* CsCl-type AgY, neutral Ag vacancy defect, yttrium-rich, 32 atoms/cell: PET-OMat-S (machine-learned potential) formation energy 0.81 eV
* orthorhombic CNTi3W (No. 44): PET-OMat-S (machine-learned potential) cell volume per atom 12.8 Å^3/atom
* tetragonal Ag2Si2Sr (No. 139), substitutional Sn on the Si site, 1 in every 10 substituted: r2SCAN (remark: doubtful: it includes the strain energy of another functional's geometry) substitution energy 0.01 eV
* tetragonal AsGa4P3 (No. 115), substitutional Zn on the Ga site (next to 2 As and 2 P), 1 in every 16 substituted: LDA unit cell dimension a 3.836 Å, cell parameter along the c axis 10.96 Å, mean dopant–neighbour distance over the 4 closest atoms 2.356 Å, lattice volume change on a per-atom basis -0.284 %
* Sr3CdIrO6 (R-3c): LDA cell volume per atom 13.5 Å^3/atom
* hexagonal BaMn2O6Sr (No. 194): r2SCANh (remark: not the ground state) largest atomic spin magnetic moment 2.924 μB
* orthorhombic AgCa (No. 63), (100) surface, d_slab = 8.2 Å: vdW-DF-C09 WF 2.25 eV
* HfTi2Co3Ge2Si (Pm): PBEsol mean nearest-neighbour (NN) distance of titanium for a coordination number of 15 2.858 Å, mean nearest-neighbour (NN) distance of hafnium for a coordination number of 15 2.879 Å
* tetragonal Al8CuMo2Ni (No. 123): PW91 (remark: doubtful: it includes the strain energy of another functional's geometry) energy relative to the composition-weighted average of MoCuAl4 and MoNiAl4 in their I4/mmm forms -15.27 meV per atom
* LiGaSe2 (R3m), (11-20) surface, 8.1 Å film: PBE theoretical minimum direct energy gap 1.349 eV [measured: bulk LiGaSe2 (Pna21): band gap = 3.34 eV (single crystal, 298 K)]
* TaMoSe4 (P-6m2), neutral Se vacancy (next to 3 Mo), under -0.75% of biaxial strain in the (0001) plane, 24-atom cell: PBE+D3(BJ) mean radial shift ⟨Δr⟩ of the defect's first neighbours (negative if inward) -0.035 Å, largest host-atom relaxation distance 0.041 Å
* rock-salt silver(I) chloride, (001) surface, d_slab = 8.4 Å: PBE E_vac − E_VBM 5.58 eV [measured: AgCl (Fm-3m): ionisation energy = 6 eV (photoemission threshold)]